Calculated properties

According to r2SCAN+rVV10, Sn-doped m-ZrO2 (P21/c), 18.8 cat% Sn (cell and ions relaxed to zero stress, single Zr26Sn6O64 SQS cell) (remark: not checked against measurements) has a tr(ε∞)/3 of 4.77.